{"compound": "Mn5Co3Sb4", "space_group": "P-43m", "method": "DFT-r2SCAN", "magnetic moment per atom [Bohr magnetons per atom]": 1.69}
{"compound": "HgBiO2I", "space_group": "Pbcn, #60", "method": "r2SCAN+D4", "magnetic moment per atom [Bohr magnetons per atom]": 0.00}
{"compound": "Dy2SeSCl2", "space_group": "Pmm2, #25", "method": "vdW-DF3-opt2", "remark": "4f moments left out", "magnetic moment per atom [Bohr magnetons per atom]": 0.00}
{"compound": "Hg2NI", "space_group": "P63/mmc", "method": "r2SCAN+D4", "magnetic moment per atom [Bohr magnetons per atom]": 0.00}